GdPd2Si2 (space group Fmmm) was studied in PBEsol, where its longitudinal sound velocity v_l (polycrystalline) equals 5.102 km s⁻¹, its polycrystalline shear wave velocity equals 2.640 km s⁻¹ and its Debye temperature derived from elastic moduli equals 343.6 K.
Within PET-OMat-S (machine-learned potential), ScFeIrRh (space group F-43m) is found to have a longitudinal sound velocity v_l (polycrystalline) of 4.905 km s⁻¹, a polycrystalline shear wave velocity of 2.445 km s⁻¹ and a Debye temperature derived from elastic moduli of 329.3 K.
Within GFN1-xTB (tight binding), rocksalt VN (space group Fm-3m) is found to have a longitudinal sound velocity v_l (polycrystalline) of 5.842 km s⁻¹, a polycrystalline shear wave velocity of 2.686 km s⁻¹ and a Debye temperature derived from elastic moduli of 444.5 K. When it is measured, the Debye temperature is 420 K (calorimetric).
Within r2SCAN, Zn2AlGa3Se8 (space group R-3m) is found to have a longitudinal sound velocity v_l (polycrystalline) of 4.652 km s⁻¹, a polycrystalline shear wave velocity of 2.455 km s⁻¹ and a Debye temperature derived from elastic moduli of 293.2 K.
Within PBEsol, Mg2Hg2Te3Se (space group Pm) is found to have a longitudinal sound velocity v_l (polycrystalline) of 3.149 km s⁻¹, a polycrystalline shear wave velocity of 1.504 km s⁻¹ and a Debye temperature derived from elastic moduli of 158.4 K.
Within PET-OMat-S (machine-learned potential), Ga10AlInSb8As4 (space group P1) is found to have a longitudinal sound velocity v_l (polycrystalline) of 4.087 km s⁻¹, a polycrystalline shear wave velocity of 2.383 km s⁻¹ and a Debye temperature derived from elastic moduli of 258.1 K.
Within HSE06, LiMgAs (space group F-43m) is found to have a longitudinal sound velocity v_l (polycrystalline) of 5.870 km s⁻¹, a polycrystalline shear wave velocity of 3.637 km s⁻¹ and a Debye temperature derived from elastic moduli of 443.8 K.
Sr6AlInO2 (space group Fm-3m) was studied in vdW-DF-cx, where its longitudinal sound velocity v_l (polycrystalline) equals 4.232 km s⁻¹, its polycrystalline shear wave velocity equals 2.433 km s⁻¹ and its Debye temperature derived from elastic moduli equals 267.6 K.
monteponite (CdO) was studied in r2SCAN, where its longitudinal sound velocity v_l (polycrystalline) equals 5.229 km s⁻¹, its polycrystalline shear wave velocity equals 2.576 km s⁻¹ and its Debye temperature derived from elastic moduli equals 364.5 K. In experiments on it, the Debye temperature is 415 K (cubic).
Within SevenNet-0 (machine-learned potential), ZrTiMoPd (space group F-43m) is found to have a longitudinal sound velocity v_l (polycrystalline) of 4.690 km s⁻¹, a polycrystalline shear wave velocity of 1.375 km s⁻¹ and a Debye temperature derived from elastic moduli of 180.5 K.
Within PBEsol, Rb4NiO4 (space group C2/m) is found to have a longitudinal sound velocity v_l (polycrystalline) of 3.352 km s⁻¹, a polycrystalline shear wave velocity of 1.849 km s⁻¹ and a Debye temperature derived from elastic moduli of 227.8 K.
Within HSE06, Nb3CoC4 (space group Pm-3m) is found to have a longitudinal sound velocity v_l (polycrystalline) of 8.684 km s⁻¹, a polycrystalline shear wave velocity of 5.117 km s⁻¹ and a Debye temperature derived from elastic moduli of 767.8 K.